Calculated properties

1. gas-phase dissociative ionization e⁻ + EtSH → CH2CH2SH + H⁺ + 2 e⁻, parent molecule: ethanethiol: r2SCAN-D4//ωB97X-D3(BJ) (remark: not checked against measurements) thermodynamic energy threshold E$_{thr}$ at 0 K 17.63 eV
2. the gas-phase ion-pair formation e⁻ + Nb(NtBu)Cl3 → Nb(NtBu)Cl2⁺ + Cl⁻ + e⁻: B2GP-PLYP-D3(BJ)//ωB97X-D3(BJ) (remark: not checked against measurements) thermodynamic energy threshold E$_{thr}$ at 0 K 8.61 eV
3. gas-phase dissociative ionization e⁻ + Ni(OH)(acac) → Ni(acac) + OH⁺ + 2 e⁻, acac: acetylacetonato: B2GP-PLYP-D3(BJ)//ωB97X-D3(BJ) (remark: not checked against measurements) thermodynamic energy threshold E$_{thr}$ at 0 K 16.00 eV
4. gas-phase electron-impact dissociative ionization e + Al(OH)$_3$ → Al(OH)$_2$⁺ + OH + 2e: r2SCAN-D4//ωB97X-D3(BJ) (remark: not checked against measurements; a structure keeps a stray imaginary mode) thermodynamic energy threshold E$_{thr}$ at 0 K 12.70 eV
5. the gas-phase dissociative ionization e⁻ + SiMe2I2 → SiMe2I + I⁺ + 2 e⁻: ωB97M-V//ωB97X-D3(BJ) (remark: not checked against measurements) thermodynamic energy threshold E$_{thr}$ at 0 K 13.62 eV
6. the gas-phase ion-pair formation e⁻ + MoF2Cl4 → MoF2Cl3⁺ + Cl⁻ + e⁻: PBE0-D3(BJ)//ωB97X-D3(BJ) (remark: not checked against measurements) thermodynamic energy threshold E$_{thr}$ at 0 K 7.31 eV
7. the gas-phase dissociative electron attachment e⁻ + GeCl(OEt) → GeCl + OEt⁻: ωB97M-V//ωB97X-D3(BJ) (remark: not checked against measurements) thermodynamic energy threshold E$_{thr}$ at 0 K 2.32 eV
8. gas-phase dissociative electron attachment e⁻ + MgCp(NHMe) → MgCp + NHMe⁻: ωB97M-V//ωB97X-D3(BJ) (remark: not checked against measurements) thermodynamic energy threshold E$_{thr}$ at 0 K 2.84 eV
9. gas-phase dissociative electron attachment e⁻ + HfF2(NMe2) → HfF(NMe2) + F⁻: PBE0-D3(BJ)//ωB97X-D3(BJ) (remark: not checked against measurements) thermodynamic energy threshold E$_{thr}$ at 0 K 3.57 eV
10. the gas-phase dissociative electron attachment e⁻ + ZrCl → Zr + Cl⁻: PBE0-D3(BJ)//ωB97X-D3(BJ) (remark: not checked against measurements; a ground state's spin is unsure; an atom's spin-orbit lowering may be too small) thermodynamic energy threshold E$_{thr}$ at 0 K 1.49 eV
11. dissociative ionization of gaseous RhCl(NH$_2$) by electron impact to give RhCl + NH$_2$⁺ + 2 e⁻: B2GP-PLYP-D3(BJ)//ωB97X-D3(BJ) (remark: not checked against measurements; a ground state's spin is unsure) thermodynamic energy threshold E$_{thr}$ at 0 K 13.53 eV
12. gas-phase dipolar dissociation e⁻ + SnH$_2$(PH$_3$) → SnH$_2$⁻ + PH$_3$⁺ + e⁻: PBE0-D3(BJ)//ωB97X-D3(BJ) (remark: not checked against measurements) thermodynamic energy threshold E$_{thr}$ at 0 K 9.21 eV
13. Ag(NH$_3$)⁺ + Cl + 2e⁻ channel in electron ionization of gaseous AgCl(NH$_3$): CCSD(T)//ωB97X-D3(BJ) (remark: not checked against measurements) thermodynamic energy threshold E$_{thr}$ at 0 K 10.06 eV
14. gas-phase dissociative ionization e⁻ + InMe(tBu) → InMe⁺ + tBu + 2 e⁻: CCSD(T)//ωB97X-D3(BJ) (remark: not checked against measurements) thermodynamic energy threshold E$_{thr}$ at 0 K 8.11 eV
15. electron-impact ion-pair formation from gas-phase WOBr3 giving WBr3⁺ and O⁻: r2SCAN-D4//ωB97X-D3(BJ) (remark: not checked against measurements; a ground state's spin is unsure) thermodynamic energy threshold E$_{thr}$ at 0 K 13.59 eV
16. gas-phase DEA channel SnH$_2$(thf) + e⁻ → H⁻ + SnH(thf), thf: tetrahydrofuran: B2GP-PLYP-D3(BJ)//ωB97X-D3(BJ) (remark: not checked against measurements) thermodynamic energy threshold E$_{thr}$ at 0 K 2.16 eV